DFT results

Si₀.₅Ge₀.₅(100)-(2×1), each dimer atom carrying one H, after 2.4 HCl per nm² have adsorbed, 1.23 nm² surface cell by r2SCAN+rVV10 (remark: a rebuilt layer, which a real surface needn't reach; one random arrangement of the alloy) -> mean Bader charge before the modification (surface Ge bonded to 1 H of the added atoms) 0.09 e, mean Bader charge after the modification (surface Ge bonded to 1 H of the added atoms) 0.45 e, mean length of the intact back bonds to Ge, Si before the modification (surface Ge bonded to 1 H of the added atoms) 2.412 Å, mean length of the intact back bonds to Ge, Si after the modification (surface Ge bonded to 1 H of the added atoms) 2.385 Å
beta-Si₃N₄, Ge replacing Si paired with Ge replacing Si, defect charge of -2 by r2SCAN (remark: such values missed their lab check) -> initial-state Si 2p binding-energy shift from the perfect crystal (one atom 3.6 Å from the defect's centre) -1.86 eV, initial-state Si 2p binding-energy shift from the perfect crystal (one atom 3.8 Å from the defect's centre) -1.11 eV
the reaction SiBrCl2* → SiBrCl* + Cl* on Sc/Si-terminated ScSi(010) (axes c < a < b) by optB88-vdW//rev-vdW-DF2 (remark: not checked against measurements) -> reaction energy (each species adsorbed separately) -1.26 eV
amorphous In-Ga-O with In:Ga = 2:1, O atom (bonded to 3 In and 1 Ga; 3.23 Å from the defect) at an O vacancy holding two H (charge 0; as two H on metals; the missing O was bonded to 2 In and 1 Ga; nearest metals Ga at 1.9 Å, In at 2.0 Å, In at 2.1 Å, In at 3.4 Å and In at 3.8 Å) by HSE06 on r2SCAN geometries (remark: such values missed their lab check; a learned potential made the glass; the structure isn't a minimum in HSE06; includes a lasting rearrangement of the glass) -> quadrupole coupling C_Q of ¹⁷O 1.45 MHz
short-circuited RuAl(110)/wurtzite ZnO(0001)/RuAl(110) capacitor, 8 cation layers thick, CsCl-type RuAl strained to match the film, single domain with abrupt interfaces, layers numbered along the polarization direction by r2SCAN+rVV10 (remark: not checked against measurements; the electrode is strained by up to 6.2%; an electrode reconstructed) -> density of states at the Fermi level in cation plane 7 0.011 per eV per cation, density of states at the Fermi level in cation plane 8 0.052 per eV per cation
orthorhombic MgZnO₂ (space group No. 26), P replacing Zn, ordered phase of the alloy by r2SCAN with HSE06 band edges (remark: a further charge may be stable) -> highest stable charge 3 e, lowest stable charge 1 e
gas-phase TS for protolytic formation of W(CH₃)₄F₂ from W(CH₃)₅F and HF with release of CH₄, singlet pathway by ωB97X-D3(BJ) -> H-C distance (forming bond) 1.44 Å, H-C Mayer bond order (forming bond) 0.34
amorphous Ga-Zn-O with Ga:Zn = 1:2, O atom (of those within 4 Å) whose 1s level changes most at interstitial H (charge -1) by HSE06 on r2SCAN geometries (remark: such values missed their lab check; a learned potential made the glass; some sites include a lasting rearrangement of the glass; most sites probably have a lower form) -> size of the quadrupole coupling C_Q of ¹⁷O (mean over the 6 sites where it's bonded to 1 Ga and 3 Zn) 3.02 MHz, size of the quadrupole coupling C_Q of ¹⁷O (mean over the 5 sites where it's bonded to 4 Zn) 2.82 MHz
gas-phase conversion of Mo(OH)₃Cl to Mo(OH)₄ via protonolysis by H₂O with release of HCl by ωB97X-D3(BJ) -> reaction entropy at 298 K and 1 bar 12.6 J/(mol K), zero-point contribution to the reaction enthalpy -8.3 kJ/mol
hydroxyl-covered anatase TiO₂(001) with a terminal OH density of 4.7 × 10¹⁴ cm⁻², C atom (in C12H21O2Ti; bonded to 3 C and Ti; one of 5 alike) of the adsorbed product of the step O-H* + Ti(C5Me5)(OMe)3 → O-Ti(C5Me5)(OMe)2* + MeOH, at a coverage of 0.78/nm² by PBEsol ΔSCF on r2SCAN+rVV10 geometries (remark: its lab check passed, but had no case like this; the real surface's full reconstruction is left out; the product may have lower forms) -> core-level C 1s binding energy (from the vacuum level of the adsorbate-free surface, calibrated to one measured line) 289.86 eV
gaseous Ti(MeCp)H3⁻, doublet, anion of: trihydrido(methylcyclopentadienyl)titanium by ωB97X-D3(BJ) -> smallest H-Ti-MeCp angle 108 degrees, largest H-Ti-MeCp angle 131 degrees
otherwise H-passivated (110) surface of Si, band of the symmetric C-H stretch of CH3 bonded to Ge (one mode per cell) at the reacting site before the step CH3* + H* → CH4(g) (at two bonded surface atoms (Ge-CH3 and Ge-H)), cell area 1.3 nm² by PBEsol (remark: not checked against measurements) -> infrared intensity (per cell, field normal to the surface) 1.9 km/mol
β-ZrF₄ (100) facet, reaction Zr(en)* + 4 F* → Zr vacancy + ZrF4(en)(g) (en = ethylenediamine) at a top Zr atom (originally bonded to 6 F), 1.54 nm² surface cell by rev-vdW-DF2//r2SCAN+rVV10 (remark: not checked against measurements) -> desorption energy of the etch product 3.33 eV
alpha-Al₂O₃, Pt interstitial, charge -1, spin 1/2, about C1 symmetry, nucleus: O with 3 Al at 1.81 to 1.99 Å and 1 Pt at 2.15 Å, 2.15 Å from the atom with the most spin by HSE06 (remark: this charge is never the stable one) -> isotropic ¹⁷O hyperfine coupling a -116 MHz, axial ¹⁷O hyperfine coupling b (A∥ = a + 2b) -25.9 MHz, quadrupole coupling eQVzz/h of ¹⁷O 2.76 MHz, field-gradient asymmetry η 0.71, net spin on the atom (in its Voronoi cell) 0.150 electrons, net s spin on the atom (in its PAW sphere) 0.013 electrons
[Mn(C₂H₄NO₂)₂(H₂O)₂] dissolved in water, distorted octahedral, sextet, ligand bound by 2 amine N and 2 carboxyl O; ligand, in any protonation state: glycinate by ωB97M-V/SMD//B3LYP-D4 with no outer waters -> Wiberg bond order from Mn to the ligand's carboxyl O 0.18, Wiberg bond order from Mn to the ligand's amine N 0.18, Wiberg bond order from Mn to water 0.13
ClF₃ on clean GaAs(110), coverage 0.74 per nm², reacted: split into Cl (on As), F (on As) and 2 × F (on Ga), 3 Cl-F bonds opened by HSE06-D3//r2SCAN+rVV10 (remark: the same calculation in r2SCAN+rVV10 missed its lab check) -> reactive adsorption energy from the gas (negative if exothermic) -8.37 eV
α-cristobalite SiO2(101) with 4.9 single silanols per nm², reaction O-SiH(NMe2)2* + NH3 → O-Si(NH2)(NMe2)2* + H2 (co-reactant's ligand exchange; following O-H* + SiH(NMe2)3 → O-SiH(NMe2)2* + HNMe2; the grafted Si is bonded to one O of the surface), 1.63 nm² cell by r2SCAN+rVV10 (remark: not checked against measurements; includes a rearrangement after desorption) -> desorption energy of the gaseous product -0.39 eV
bixbyite In₂O₃, C replacing O, net spin moment: 1 μB for charge +3, 0 μB for charge +2 by HISS (remark: it has rearranged away from the named sites; a lower state was found; one charge is never the lowest (negative U); the host also self-traps holes; such barriers missed their lab check, and real ones can be far lower) -> classical capture barrier from the configuration-coordinate curves (hole capture at charge +2) 0.38 eV, Marcus capture barrier (hole capture at charge +2) 0.19 eV
a-Sn-Zn-O (Sn:Zn = 1:2) containing an H_i defect, 154-atom supercell, sample 3 by r2SCAN + transition-state theory (remark: a learned potential made the glass; the activation energy is too high, to judge by measurements on In-Ga-Zn oxides) -> log10 of the defect's diffusivity in cm²/s (charge +1, at 100 °C) -16.3, log10 of the defect's diffusivity in cm²/s (charge +1, at 200 °C) -13.1, log10 of the defect's diffusivity in cm²/s (charge +1, at 300 °C) -11.1, log10 of the defect's diffusivity in cm²/s (charge +1, at 400 °C) -9.7
gas-phase abstraction process Al(CH₃CH(CH₃)O)(CH₃)₂ + CF₃ → Al(CH₃C(CH₃)O)(CH₃)₂ + CHF₃ by transition-state theory with Eckart tunneling on PBE0-D3(BJ)//ωB97X-D3(BJ) -> log10 of the rate constant in cm³ molecule⁻¹ s⁻¹ (100 °C, high-pressure limit) -15.4, log10 of the rate constant in cm³ molecule⁻¹ s⁻¹ (200 °C, high-pressure limit) -15.4, log10 of the rate constant in cm³ molecule⁻¹ s⁻¹ (300 °C, high-pressure limit) -15.3, log10 of the rate constant in cm³ molecule⁻¹ s⁻¹ (400 °C, high-pressure limit) -15.2
the reaction AlCpCl2* → AlCpCl* + Cl* on Al/Cu-terminated η2-CuAl(001) (axes b < c < a) by harmonic transition-state theory on optB88-vdW//rev-vdW-DF2 (remark: the same calculation in rev-vdW-DF2 missed its lab check on barriers) -> log10 of the forward rate constant in s⁻¹ (200 °C) 9.7, log10 of the forward rate constant in s⁻¹ (300 °C) 10.5, log10 of the forward rate constant in s⁻¹ (400 °C) 10.9, log10 of the backward rate constant in s⁻¹ (300 °C, per site at unit coverages) 13.0, log10 of the reaction probability per collision from the gas (300 °C) 0.0
amorphous SiOₓ with x = 1.75 (modelled as Si40O70), one N2 molecule by r2SCAN on r2SCAN+rVV10 geometries (remark: not checked against measurements; the glass is a bond-switching model) -> barrier to permeation (highest point of the easiest path through the glass, relative to the free gas, median over 5 cells) 1.26 eV, barrier to diffusion (highest point of the easiest path through the glass, relative to the lowest site, median over 5 cells) 1.36 eV
reaction TiI₄(g) + 6 SiHCl₃(g) → TiSi₂(s) + 4 SiCl₃I(g) + 6 HCl(g) by r2SCAN+rVV10//rev-vdW-DF2 (remark: this method missed its lab check, putting depositions too far uphill) -> electronic reaction energy 5.39 eV, reaction free energy with each gas at 1 bar (200 °C) 3.61 eV, reaction free energy with each gas at 1 bar (300 °C) 3.26 eV, reaction free energy with each gas at 1 bar (400 °C) 2.91 eV
a bilayer of SnSSe (Se-Sn-S from the bottom) on SnSSe (S-Sn-Se from the bottom) midway between AbC AbC and AbC BcA stacking, sites lettered from the bottom, anions in capitals by r2SCAN+rVV10 (remark: not checked against measurements) -> energy relative to AbC AbC stacking 19.98 meV per unit cell, interlayer spacing between the facing atomic planes 3.330 Å
isolated Pt adatom at the B-type step (triangular microfacet) on Al(111) by transition-state theory on RPBE with r2SCAN+rVV10's prefactor (remark: the same calculation in r2SCAN+rVV10 missed its lab check on barriers; the adatom is metastable, as it's lower once it enters or rearranges the surface; the prefactor is assumed, and may be tenfold off; only a scale, as the barrier is under 3 kT) -> rate per path of descending the step by exchange (100 °C) 1.9e+11 s⁻¹, rate per path of descending the step by exchange (250 °C) 3.8e+11 s⁻¹, rate per path of descending the step by exchange (400 °C) 5.7e+11 s⁻¹
Ni at the coincidence interface of Cu(111) with Ti(0001), one solute atom per 0.66 nm², matched at 4:3 surface cells, rotated by 30°, Ti strained by -0.6% and -0.6% by r2SCAN (remark: this method missed its lab check; an idealized interface, with no sites tried inside the Ti; the conductor would break within itself first) -> Rice-Wang change in the work of separation per solute atom (negative if embrittling) (solute on the Cu fracture surface) 0.34 eV, change in the work of separation per area (solute on the Cu fracture surface) 0.08 J/m²
amorphous In-Zn-O with In:Zn = 1:2, O atom (bonded to 2 In and 2 Zn; 3.47 Å from the defect) at an O vacancy (charge 0; the missing O was bonded to 3 Zn; nearest metals Zn at 1.5 Å, Zn at 1.7 Å, Zn at 1.7 Å, Zn at 2.9 Å and Zn at 3.2 Å) by LAK on r2SCAN geometries (remark: such values missed their lab check; a learned potential made the glass; the sign means little, as η is near 1) -> quadrupole coupling C_Q of ¹⁷O -2.78 MHz
amorphous In-Ga-Zn oxide (In:Ga:Zn = 5:1:3), In atom (neighbours O at 2.01, 2.09, 2.13, 2.14 and 2.32 Å; nearest metal In at 3.13 Å; 2.61 Å from the defect) at interstitial H (charge +1; as a hydroxyl; nearest metals Zn at 2.6 Å, In at 2.6 Å, In at 2.7 Å, In at 2.7 Å and In at 2.8 Å) by HSE06 ΔSCF on r2SCAN geometries (remark: not checked against measurements; a learned potential made the glass; without the cell's charged background, about 0.2 eV higher per unit of positive charge) -> core-level In 3d binding-energy shift (relative to its element's mean in the defect-free film) 0.24 eV
Si–Si bond rupture in aqueous medium with HF₂⁻ as the etching species (silicon represented by the cluster Si(OH)₃–Si(SiH₃)₃), associative pathway, 3 additional explicit waters, etchant concentration 1 mol/L by PBE0-D3(BJ)/SMD//B3LYP-D4 (remark: this method missed its lab check) -> Gibbs energy of the reactant complex relative to the separated reactants (25 °C) 7.3 kJ/mol, Gibbs energy of the first transition state relative to the separated reactants (Si-F forms, 25 °C) 50.6 kJ/mol, Gibbs energy of the first intermediate relative to the separated reactants (adduct, 25 °C) 28.0 kJ/mol, Gibbs energy of the second transition state relative to the separated reactants (Si-Si breaks, 25 °C) 37.1 kJ/mol, Gibbs energy of the second intermediate relative to the separated reactants (with the bond broken and a new group on the center, 25 °C) 2.2 kJ/mol, Gibbs energy of the third transition state relative to the separated reactants (3 H transfers, 25 °C) 11.5 kJ/mol
hydrogen-free a-SiOC containing 9 at.% carbon (Si₄₂C₁₀O₆₄ cell), reaction Si-O + CH3OH → Si-OCH3 + H-O of one molecule with one Si-O bond, one site selected for low final-state energy, d(Si–O) = 1.68 Å, ∠Si–O–Si = 125°, attacked Si with 3 O and 1 C neighbors, leaving O with 2 Si by rev-vdW-DF2 on r2SCAN+rVV10 geometries (remark: not checked against measurements; the glass is a bond-switching model) -> energy of the molecule beside the bond before it reacts (relative to the free gas and the empty glass) -0.58 eV
Rh at the Σ17 (530)[001] symmetric tilt grain boundary in bcc Mo, substituting on the most compressed Mo site, one solute atom per 0.87 nm² by r2SCAN (remark: this method missed its lab check) -> segregation energy from a substitutional site in bulk Mo (negative if bound) -0.91 eV
t-phase ZrO₂ (P42/nmc) with 6.25% Er (cation-site basis) and 1.56% compensating O vacancies (O-site basis), epitaxially strained to the (111) plane of the polar phase at +2% biaxial strain, in its own lowest-energy orientation, single Zr₃₀Er₂O₆₃ SQS by PBEsol (remark: the same calculation in r2SCAN+rVV10 missed its lab check; the tetragonal cell is distorted, and is tetragonal only on average) -> energy relative to the polar Pca21 film -9.6 meV per formula unit